Calculated properties

Calculations on an In atom (neighbours O at 2.06, 2.10, 2.13, 2.18 and 2.23 Å; H at 2.30 Å; nearest metal Ga at 2.90 Å; 2.3 Å from the defect) at interstitial H (charge 0; as H on metal; nearest metals In at 2.3 Å, In at 2.5 Å, In at 2.6 Å, Ga at 2.7 Å and In at 2.8 Å) in low-density amorphous InGaZnO$_4$ (4.75 g/cm³) with r²SCAN (remark: a learned potential made the glass; the structure isn't a minimum in HSE06; this form is never the stable one in HSE06) yield a l = 0 component of the spin population in the atom's PAW augmentation sphere of -0.008 electrons, a p-electron spin moment of the atom within its PAW sphere of -0.002 electrons and a net spin of d character in the atom's projector augmented-wave sphere of 0.007 electrons.